DFT results

At the an independent-particle absorption spectrum (r²SCAN+rVV10, shifted to HSE06's gap) level, InAlTe2IBr in P3m1 shows a calculated height of the onset of absorption above the band gap of 0.43 eV, a birefringence at 589 nm of 0.103 and a refractive index at 589 nm of 2.59.

According to DFT-r2SCAN, YCrS3 in Pnma (remark: the magnetic order is undecided) has a largest atomic moment of 2.73 μB, a magnetisation of 0.37 T and a lead of parallel spins over the best other order of 0.0 meV per magnetic atom.

At the DFT-r2SCAN level, As$_7$Si$_{11}$ in P2/m, No. 10 shows a net magnetic moment of 0.00 μB per atom.

According to DFT-r2SCAN, BeI$_2$ (beryllium iodide) in Fdd2, No. 43 has a density of 3.85 g/cm³, an energy above competing phases of 7 meV/atom and a cohesive energy of 2.76 eV/atom. Experiment gives BeI2 (orthorhombic, Ibam) a density of 4.325 g/cm³ (298 K). Experiment gives BeI2 (phase not stated) a cohesive energy of 179.9 kcal/mol.